Simulation summary

orthorhombic Sb₂Se₃ (Pnma), Pᵢ by HSE06 hybrid DFT (remark: this charge state isn't settled) => distance from the P atom to its nearest neighbour, Se (charge +3) 2.21 Å, distance from the P atom to its nearest neighbour, Se (charge +1) 2.25 Å, distance from the P atom to its nearest neighbour, Se (charge -1) 2.19 Å, distance from the P atom to its nearest neighbour, Se (charge -3) 2.30 Å